Simulation summary

r2SCAN on HSE06 geometries run on cubic boron nitride, substitutional vanadium on the boron site, charge 0, spin 1, about Td symmetry, nucleus: B with 4 N at 1.55 to 1.57 Å, 4.44 Å from the atom with the most spin, mean of 12 alike finished: nuclear quadrupole coupling constant of ¹¹B = -0.11 MHz, atomic spin population (Voronoi partitioning) = 0.000 electrons